AgAuS2 (C2/m), under uniaxial strain of +2% in the [100] direction, other dimensions fixed
functional: LDA (VWN)
DOS within ~0.2 eV of EF: 0.124 states/eV per atom

HfPdNi2Ge2 (P4mm), +1% biaxial strain parallel to (001)
functional: revTPSS
DOS within ~0.2 eV of EF: 0.983 states/eV per atom

CaCuSn (P4/nmm)
functional: r²SCAN
DOS within ~0.2 eV of EF: 0.462 states/eV per atom

VSTe (P3m1)
functional: r2SCAN+rVV10
DOS within ~0.2 eV of EF: 0.634 states/eV per atom
spin polarization near EF: 75.35 %
largest single-site spin moment (m_max): 1.469 μ_B

BaIn2Ga2 (I4/mmm), at 4 GPa
functional: r²SCAN
DOS within ~0.2 eV of EF: 0.195 states/eV per atom

ordered ZrTa0.5Nb0.5Ge (Immm), +1.5% biaxial strain parallel to (001)
functional: HISS
DOS within ~0.2 eV of EF: 0.335 states/eV per atom
E_strain: 8.831 meV atom⁻¹
average in-plane normal stress (+ tensile, − compressive): 4.961 GPa

Ge2C3 (Imma)
functional: r²SCAN
DOS within ~0.2 eV of EF: 0.137 states/eV per atom

Ga2PBi (P3m1)
functional: SCAN
DOS within ~0.2 eV of EF: 0.143 states/eV per atom

ScHf3N2S2 (P3m1)
functional: HSE12s
DOS within ~0.2 eV of EF: 0.310 states/eV per atom

Nb2CN (Cmc2_1)
functional: MS2
DOS within ~0.2 eV of EF: 0.532 states/eV per atom

B2 RuAl (Pm-3m), ε_[001] = -3.6%, uniaxial
functional: HSE
DOS within ~0.2 eV of EF: 0.578 states/eV per atom
mean Fermi velocity ⟨vF⟩: 7.160 10⁵ m/s

ZrMoN (P4/nmm)
functional: revTPSS
DOS within ~0.2 eV of EF: 0.423 states/eV per atom

Ti3GaC (Cmcm), under uniaxial strain of -2.4% in the [001] direction, other dimensions fixed
functional: AM05
DOS within ~0.2 eV of EF: 0.697 states/eV per atom

Pt2Si (I4/mmm), -1.2% biaxial strain parallel to (100)
functional: MS1
DOS within ~0.2 eV of EF: 0.259 states/eV per atom
mean Fermi velocity ⟨vF⟩: 9.719 10⁵ m/s
E_strain: 3.653 meV atom⁻¹
average in-plane normal stress (+ tensile, − compressive): -3.037 GPa

ZrAuCuAl (F-43m)
functional: HISS
DOS within ~0.2 eV of EF: 0.287 states/eV per atom
mean Fermi velocity ⟨vF⟩: 7.896 10⁵ m/s

Nb2C (P-3m1), +1.6% biaxial strain parallel to (10-10)
functional: GGA-PBEsol
DOS within ~0.2 eV of EF: 0.427 states/eV per atom
mean Fermi velocity ⟨vF⟩: 4.076 10⁵ m/s
E_strain: 5.842 meV atom⁻¹
average in-plane normal stress (+ tensile, − compressive): 5.055 GPa

AgCu5 (Cmmm)
functional: r²SCAN
DOS within ~0.2 eV of EF: 0.290 states/eV per atom

TaZr2S5Se (P3m1)
functional: BEEF-vdW
DOS within ~0.2 eV of EF: 0.363 states/eV per atom

LaPt4Zn (P-6m2)
functional: AM05+SOC
DOS within ~0.2 eV of EF: 0.686 states/eV per atom

V4CrFe (P4/mmm), +2% (001) biaxial strain, out-of-plane dimension fixed
functional: WC
DOS within ~0.2 eV of EF: 0.751 states/eV per atom

V2MoAu (P4/mmm), on the lattice of Ti2MoAu
functional: GGA-PBEsol
DOS within ~0.2 eV of EF: 1.209 states/eV per atom
mean Fermi velocity ⟨vF⟩: 2.497 10⁵ m/s

TiSnS3Te (P3m1)
functional: SCAN+rVV10
DOS within ~0.2 eV of EF: 0.575 states/eV per atom

Sc2TiAlC (P4/mmm)
functional: rev-vdW-DF2
DOS within ~0.2 eV of EF: 0.485 states/eV per atom

PtTlF6 (C2/m)
functional: rVV10
remark: doubtful: it relaxed to a cell whose proportions differ from the given one's by over 8%
DOS within ~0.2 eV of EF: 0.268 states/eV per atom
Hill shear modulus: 17.08 GPa
Young's modulus (Voigt–Reuss–Hill average): 45.10 GPa
VRH Poisson's ratio: 0.321